{"formula": "Si0.5Ge0.5(100)-(2×1):H (one H per dimer atom)", "case": "etch step (*Ge)(*Si)GeF2 + HF(g) + H2O(g) → (*Ge)GeF3 + *SiH + H2O(g) (HF breaking the Ge-Si back bond, with H2O as the proton's relay; once the site has reacted with 1 HF), at the Ge that starts bonded to F at 1.75, F at 1.77, Si at 2.39 and Ge at 2.43 Å, whose 2.39 Å bond breaks, 1.22 nm² cell", "xc": "r2SCAN+rVV10", "remark": "one random arrangement of the alloy", "TS imag. freq. (lower limit) [cm-1]": 902}
{"formula": "sinoite (Si2N2O)", "case": "P substitutional on Si paired with a B substitutional on Si, charge +1, spin 1/2, about C1 symmetry, nucleus: O with 2 Si at 1.61 to 1.65 Å, 2.69 Å from the atom with the most spin", "xc": "HSE06 hybrid DFT", "remark": "not fully relaxed", "p-orbital spin population in the atom's PAW sphere [electrons]": 0.020}
{"formula": "gaseous Hf(NMe2)3(O2CH)⁻", "case": "doublet, anion of: tris(dimethylamido)(formato)hafnium", "xc": "ωB97X-D3(BJ)", "remark": "the ion is at best metastable", "shortest Hf–N bond length (central atom to ligand) [Å]": 2.081, "max. central atom-ligand distance d(Hf-N) [Å]": 2.109, "shortest Hf–O bond length (central atom to ligand) [Å]": 2.096, "max. central atom-ligand distance d(Hf-O) [Å]": 2.115, "smallest angle subtended at hafnium by two bonded nitrogen atoms [degrees]": 94, "θ_max(N–Hf–N) [degrees]": 107}
{"formula": "Mo3Al", "sg": "Pm-3n, #223", "case": "unsupported nanowire of diameter 0.56 nm with its axis along [100], made, 8 atoms per repeat, as Al2Mo6", "xc": "PBEsol on rescaled r2SCAN geometries", "remark": "not checked against measurements", "energy per atom relative to the bulk crystal at 0 K [eV/atom]": 2.050, "excess energy normalized by the nominal surface area at 0 K [J m-2]": 3.06}
{"formula": "a-InGaZnO (In:Ga:Zn = 1:3:2)", "case": "Zn atom (bonded to 5 O; 3.99 Å from the defect) at an O vacancy (charge 0; the missing O was bonded to 2 Ga and 1 Zn; nearest metals Ga at 1.5 Å, Ga at 1.5 Å, Zn at 2.0 Å, Ga at 2.9 Å and Zn at 3.5 Å)", "xc": "LAK on r2SCAN geometries", "remark": "such values missed their lab check; a learned potential made the glass", "QCC C_Q for Zn-67 [MHz]": 20.9}
{"formula": "one helium atom introduced into the amorphous Ti35Al15N50 structure", "case": "in one cell, at the most stable site, with nearby atoms Al 2.43, Al 2.53, N 2.63, Ti 2.70, N 2.72, Al 2.73, N 2.75, Ti 3.40 Å away, without zero-point energy", "xc": "RPBE on rescaled r2SCAN geometries", "remark": "not checked against measurements; the glass itself settled at a site, which makes this unsure; a most stable site has a host atom moved to another place, and a lower one may have been missed; a learned potential made the glass", "E_sol at the most favorable site per atom, from gaseous He [eV]": 0.55}
{"formula": "surface reaction Si3H8* + Cl* → SiH3SiH2SiH2* + HCl* on an Ni/Si-terminated NiSi(111) slab precovered with 6.9 Cl adatoms per nm²", "case": "1.16 nm² cell", "xc": "harmonic transition-state theory on r2SCAN+rVV10//rev-vdW-DF2", "remark": "the same calculation in rev-vdW-DF2 missed its lab check on clean surfaces' barriers; the surface itself rearranges", "log10 of the reverse rate constant in s⁻¹ at 300 °C, per site at unit coverages": 5.2}
{"formula": "first transition state in the aqueous cleavage of the Sn-O bond of Sn(CH3)(OH)2-OSn(OH)2CH3 (a cluster model of a tin-oxo resist) by H3PO4", "case": "3 further explicit waters, etchant at 1 mol/L, a path on which the metal first binds the new group; at this point: Sn-O forms", "xc": "B3LYP-D4/C-PCM", "length of the Sn–O bond to the leaving group [Å]": 2.139, "modulus of the imaginary frequency ω_i [cm-1]": 35, "d(Sn–O) of the forming bond [Å]": 3.040, "angle between the incoming and leaving groups at the reaction center [degrees]": 58}
{"formula": "zinc blende AlAs", "sg": "F-43m, #216", "case": "Si substitutional on Al paired with an O substitutional on As, charge 0, C3v symmetry, local vibrational mode: the 3rd highest of 8, 2-fold degenerate, in a phonon gap", "xc": "r2SCAN meta-GGA", "remark": "its lab check passed, but had no case like this; less sure, as it changed much with one k-point", "harmonic vibrational frequency [cm-1]": 305, "ω_harm (defect ²⁸Si → ³⁰Si) [cm-1]": 301}
{"formula": "amorphous Ga-Zn oxide (Ga:Zn = 1:5)", "case": "O atom (of a hydroxyl; neighbours Ga at 1.89 Å (which has 4 O), Zn at 1.96 Å (4 O); H at 0.988 Å; 0.99 Å from the defect) at interstitial H (charge +1; as a hydroxyl; nearest metals Ga at 2.3 Å, Zn at 2.6 Å, Ga at 2.7 Å, Zn at 2.9 Å and Zn at 3.1 Å), 1 eV broadening, energy scale calibrated to ZnO's measured peak", "xc": "LAK with a full core hole on r2SCAN geometries", "remark": "such values missed their lab check; a learned potential made the glass", "leading-edge position of the O K-edge XAS at σ_abs = 0.25 Mb [eV]": 533.95, "absorption-weighted mean photon energy ⟨E⟩ at the O K edge from 528 to 548 eV [eV]": 539.50, "energy of the sole O K-edge XANES peak [eV]": 538.6}
{"formula": "amorphous Ga2O3", "case": "Ga atom (bonded to 5 O; 3.87 Å from the defect) at an O vacancy (charge 0; the missing O was bonded to 3 Ga; nearest metals Ga at 1.4 Å, Ga at 1.5 Å, Ga at 2.8 Å, Ga at 3.2 Å and Ga at 3.3 Å)", "xc": "r2SCAN meta-GGA", "remark": "not checked against measurements; a learned potential made the glass; with the core hole its sign may differ", "Ga 1s binding energy shift without final-state effects, relative to the Ga average in the defect-free film [eV]": -0.41, "initial-state contribution to the Ga 1s binding energy shift, referenced to the same atom with no defect present [eV]": 0.01}
{"formula": "OH-capped 4H-SiC(0001), one OH per top-layer Si atom", "case": "reaction O-H* + SiH3(NiPr2) → O-SiH3* + HNiPr2 (first ligand exchange), 0.98 nm² cell", "xc": "r2SCAN+rVV10", "remark": "this method missed its lab check on barriers; a higher saddle may lie on the way; a lower path may exist; includes a rearrangement after desorption; on the hexagonally stacked one of this polytype's two terraces", "max(E_j − E_i) over all states i and later states j of the reaction path, including the desorbed state [eV]": 0.62}
{"formula": "HfZrO4", "sg": "Pc, #7", "case": "N substitutional on O paired with a Mg substitutional on Hf, polar orthorhombic phase, Hf and Zr in alternate (001) planes, charge +2, spin 1/2, on the O site with 2 Hf and 1 Zr at a mean 2.11 Å, about C1 symmetry, nucleus: Zr with 7 O at 2.09 to 2.29 Å, 3.02 Å from the atom with the most spin", "xc": "r2SCAN on HSE06 geometries", "remark": "the isotropic part lacks core polarization; in a test radical the isotropic part was over 25% off the all-electron value", "Zr-91 spin-dipolar hyperfine constant A_dip (A∥ = A_iso + 2A_dip) [MHz]": -3.44}
{"formula": "[Ca(C6H4O2)(H2O)6] = [Ca(C6H4O2)(OH)(H2O)4]⁻ + H2O + H⁺ in water", "case": "ligand, in any protonation state: catecholate", "xc": "ωB97M-V/SMD//B3LYP-D4 with 12 explicit outer waters", "remark": "this method missed its lab check; the method's mean absolute error on like measurements is 1.6 log units", "pKa (25 °C)": 12.6, "standard Gibbs free energy of reaction at 25 °C [kJ/mol]": 71.7}
{"formula": "6-layer stack of BN in Ab Ca Bc Ca Ab Bc stacking", "case": "sites lettered from the bottom, anions in capitals", "xc": "optB86b-vdW", "remark": "not checked against measurements; this method probably binds layers somewhat too strongly", "interlayer E_bind (per interface) [meV/Å²]": 25.66}
{"formula": "pre-reactive complex for the protonolysis reaction Nb(CH3O)5 + HCl → Nb(CH3O)4Cl + CH3OH in the gas phase", "case": "singlet", "xc": "PBE0-D3(BJ)//ωB97X-D3(BJ)", "remark": "not checked against measurements", "enthalpy minus the summed enthalpies of the isolated reactants, all at 298 K [kJ/mol]": -33.3}
{"formula": "aqueous Si–H oxidation of SiH(OH)2-H with peracetic acid as the oxidant", "case": "3 further explicit waters, etchant at 1 mol/L, multistep oxidation", "xc": "PBE0-D3(BJ)/SMD//B3LYP-D4", "remark": "this method missed its lab check", "ΔG_RC relative to isolated reactants (T = 25 °C) [kJ/mol]": 12.9, "G_rel of the 1st TS (Si–O formation with 3-fold H transfer, 25 °C, separated reactants as reference) [kJ/mol]": 65.0, "ΔG of the first intermediate (adduct) vs. separated reactants at 25 °C [kJ/mol]": 36.2, "relative Gibbs energy of the adduct INT2 (25 °C, separated reactants as zero) [kJ/mol]": 57.1, "Gibbs energy of the third transition state relative to the separated reactants (H-O forms, Si-H breaks and O-O breaks, 25 °C) [kJ/mol]": 78.5, "Gibbs free energy of the product complex relative to the separated reactants at 25 °C [kJ/mol]": -439.2}
{"formula": "ferroelectric o-phase (Pca21) Hf0.5Zr0.5O2 (111) layer between two grounded Ru (0001) contacts", "case": "6 cation planes thick, ordered alloy, hcp Ru strained to fit the film, abrupt single-domain model, polarization counted from cubic fluorite, with W in place of the metal of the electrode's first plane at its top interface, polarized away from the top interface, at the interface that the polarization points toward", "xc": "r2SCAN+rVV10", "remark": "not checked against measurements", "number of contacts per unit area between film O and electrode Ru atoms [per nm²]": 6.6, "minimum d(O–Ru) across the interface (film O, electrode Ru) [Å]": 2.04, "⟨d⟩ of O(film)–Ru(electrode) contacts [Å]": 2.09, "number of contacts per unit area between film Zr and electrode Ru atoms [per nm²]": 17.7, "minimum d(Zr–Ru) across the interface (film Zr, electrode Ru) [Å]": 2.95, "⟨d⟩ of Zr(film)–Ru(electrode) contacts [Å]": 3.39}
{"formula": "splitting of (CH3)2NNH2* into N(CH3)2* and NH2* on the (110) face of molybdenum with preadsorbed iodine at 5.3 × 10¹⁴ cm⁻²", "case": "1.12 nm² cell", "xc": "rev-vdW-DF2", "remark": "this method missed its lab check on clean surfaces' barriers; the barrier may be too high, as the path starts above the reactants' lowest state; the layer rearranges into a higher form than its reference, and a lower one may exist; any barrier to entering the layer is left out", "energy of the activated complex relative to the reactant in the gas phase [eV]": -0.19}
{"formula": "ZrSe2/Al2Se3 heterobilayer with polar α-In2Se3-type Al2Se3", "case": "1×1 on 1×1 cells, the polar layer strained to fit, the polar layer's dipole away from ZrSe2, which lies on its sixfold side", "xc": "r2SCAN+rVV10", "remark": "not checked against measurements", "valence band offset (ZrSe2 VBM minus polar-layer VBM) [eV]": 1.005, "valence band maximum of ZrSe2 relative to the vacuum level below the polar layer [eV]": -4.048, "ΔE_C (ZrSe2 − polar layer) [eV]": -0.291, "conduction band minimum of ZrSe2 relative to the vacuum level below the polar layer [eV]": -3.228}
{"formula": "monoclinic HfO2", "sg": "P21/c", "case": "Si on Hf's site next to interstitial N, charge +2, spin 1/2, about C1 symmetry, nucleus: O with 1 N at 1.32 Å and 3 Hf at 2.26 to 2.74 Å, 1.32 Å from the atom with the most spin", "xc": "r2SCAN on HSE06 geometries", "remark": "in a test radical the isotropic part was over 25% off the all-electron value", "¹⁷O A_iso [MHz]": -22.9, "anisotropic part b of the ¹⁷O hyperfine interaction (A∥ = a_iso + 2b) [MHz]": -23.8}
{"formula": "bare m-ZrO2(001) surface", "case": "C atom (in CH3O; bonded to 3 H and O) of reacted MeOH (split into CH3O (on Zr) and H (on O)), coverage 0.93 per nm²", "xc": "HSE06 ΔSCF on r2SCAN+rVV10 geometries", "remark": "its lab check passed, but had no case like this; the surface is metastable, as it has a lower form; other products may be lower", "BE(C 1s) relative to E_vac of the surface prior to adsorption (single-line experimental calibration) [eV]": 291.74}
{"formula": "Si-I", "case": "substitutional Se impurity paired with a substitutional Au impurity, in its lowest form at each charge", "xc": "HSE06 hybrid DFT", "change in defect formation energy at -1.5% volumetric strain under hydrostatic deformation, charge state -1, Fermi level at the VBM [meV]": 72, "change in defect formation energy at +1.5% volumetric strain under hydrostatic deformation, charge state -1, Fermi level at the VBM [meV]": -73, "strain-induced shift in formation energy for the lowest-energy defect orientation, uniaxial stress along [110], -1% strain, q = -1, E_F = E_VBM [meV]": -54, "strain-induced shift in formation energy for the lowest-energy defect orientation, uniaxial stress along [110], +1% strain, q = -1, E_F = E_VBM [meV]": -75}
{"formula": "β-Si3N4", "sg": "P63/m, #176", "case": "O substitutional on N paired with a Ge substitutional on Si, in its lowest form at each charge", "xc": "HSE06 hybrid DFT", "remark": "not checked against measurements", "change in defect formation energy at -1.5% volumetric strain under hydrostatic deformation, charge state -1, Fermi level at the VBM [meV]": 93, "change in defect formation energy at +1.5% volumetric strain under hydrostatic deformation, charge state -1, Fermi level at the VBM [meV]": -108, "strain-induced shift in formation energy under -2% in-plane biaxial strain on (001), q = -1, E_F = E_VBM [meV]": 288, "strain-induced shift in formation energy under +2% in-plane biaxial strain on (001), q = -1, E_F = E_VBM [meV]": -420, "strain-induced shift in formation energy for the lowest-energy defect orientation, uniaxial stress along [100], -1% strain, q = -1, E_F = E_VBM [meV]": -48, "strain-induced shift in formation energy for the lowest-energy defect orientation, uniaxial stress along [100], +1% strain, q = -1, E_F = E_VBM [meV]": -126}
{"formula": "a-InGaZnO (In:Ga:Zn = 1:1:4)", "case": "Zn atom (bonded to 4 O at 1.94 to 2.10 Å), defect-free, quenched sample 5", "xc": "LAK on r2SCAN geometries", "remark": "such values missed their lab check; a learned potential made the glass", "QCC C_Q for Zn-67 [MHz]": 30.4}
{"formula": "ferroelectric orthorhombic (Pca2_1) Hf0.5Zr0.5O2(001) sandwiched between short-circuited Ni(001) electrodes", "case": "6 cation planes thick, ordered alloy, fcc Ni strained to fit the film, abrupt single-domain model, polarization counted from cubic fluorite", "xc": "r2SCAN+rVV10", "remark": "not checked against measurements; rough, as the film has no bulk-like middle", "zero-field P_z of the mid-film structure (cubic fluorite reference) [μC/cm²]": 59.8, "out-of-plane strain at the film center relative to bulk with the same in-plane lattice parameters [%]": -0.7}
{"formula": "Ti", "sg": "P63/mmc, #194", "case": "vacancy-assisted Sb migration, on Ti's site, paired with a vacancy of Ti", "xc": "RPBE on r2SCAN geometries", "remark": "the same calculation in r2SCAN missed its lab check on differences between solutes", "intrinsic diffusion activation energy (equilibrium vacancies) [eV]": 2.49, "Q at fixed vacancy concentration [eV]": 0.41}
{"formula": "a-InGaZnO (In:Ga:Zn = 1:3:6)", "case": "Zn atom (neighbours O at 1.89, 1.95, 1.97 and 2.00 Å; nearest metal Ga at 3.10 Å; 3.9 Å from the defect) at an O vacancy holding one H (charge 0; as H on metal; the missing O was bonded to 4 Zn; nearest metals Zn at 1.8 Å, Zn at 2.2 Å, Zn at 2.8 Å, Zn at 2.9 Å and In at 3.4 Å)", "xc": "HSE06 on r2SCAN geometries", "remark": "a learned potential made the glass; it may ionize in a larger cell; this form is never the stable one in HSE06", "s-projected atomic spin population (PAW sphere) [electrons]": 0.003, "p-orbital spin population in the atom's PAW sphere [electrons]": 0.003, "d-orbital spin population in the atom's PAW sphere [electrons]": 0.001}
{"formula": "Ta5N6", "sg": "P63/mcm, #193", "case": "Ga in an interstitial position", "xc": "RPBE on r2SCAN geometries", "remark": "not checked against measurements", "dissolution energy of Ga, referenced to bulk Ga [eV]": 3.45}
{"formula": "dissociation of adsorbed Ru(CO)4 to adsorbed Ru(CO)3 and CO on the Ru(0001) surface with NH preadsorbed at a coverage of 7.9 nm⁻²", "case": "1.02 nm² cell", "xc": "r2SCAN+rVV10//rev-vdW-DF2", "remark": "the same calculation in rev-vdW-DF2 missed its lab check on clean surfaces' barriers; the layer rearranges into a higher form than its reference, and a lower one may exist", "energy of the activated complex relative to the reactant in the gas phase [eV]": -3.96}
{"formula": "(Sr + Ta)-doped rutile TiO2 (16-f.u. cell, Ti sites substituted with 1 Sr and 2 Ta)", "case": "lowest arrangement found, stress-free, space group P1, the ideal rutile cell's axes a ≤ b", "xc": "PBEsol on r2SCAN+rVV10 geometries", "remark": "this method missed its lab check; the rutile cell can't hold a distortion that may lower it", "high-frequency dielectric constant along a": 6.67, "high-frequency dielectric constant along b": 6.69, "ε^∞_cc": 7.70}
{"formula": "reaction in water of the OH⁻ anion with the silicon nitride model compound Si(OH)3-NH2 to break the Si–N bond", "case": "2 further explicit waters, etchant at 1 mol/L, associative path", "xc": "r2SCAN-D4/SMD//B3LYP-D4", "remark": "this method missed its lab check; the change with temperature is unreliable; ωB97M-V's Si-N barriers are far below those from measured etch rates", "log10 of the Eyring rate constant per bond (s⁻¹) at 80 °C and 1 M etchant": 6.0}